DFT results

[SCAN] NiWO4 in P2/c: magnetic moment = 0.33 μB/atom
[r²SCAN] AuNi6Pt in P4/mmm, -0.75% equibiaxial strain in (001): magnetic moment = 0.60 μB/atom
[r²SCAN+rVV10] AlCd3Ni4 in I4/mmm: density of states within about 0.2 eV of the Fermi level = 0.566 states/eV per atom
[rVV10] C6Cl4F8N2O6 in P-1: calculated smallest direct gap = 3.126 eV
[vdW-DF-cx] AlScLa2O6 in R-3: calculated smallest direct gap = 4.307 eV
[PBEsol] ScPrSb in I4/mmm: magnetic moment = 1.27 μB/atom
[SevenNet-l3i5 (machine-learned potential)] SnHf3Ba4O12 in P4/mmm: shear modulus (Hill average) = 96.56 GPa, Young's modulus (Hill average) = 239.3 GPa, Poisson's ratio (Hill average) = 0.239, longitudinal speed of sound in a polycrystal = 6.002 km/s, transverse speed of sound in a polycrystal = 3.513 km/s, elastic Debye temperature = 472.3 K
[MACE-MPA-0 (machine-learned potential)] HfSr3GeO7 in I4mm: volume = 13.9 Å³/atom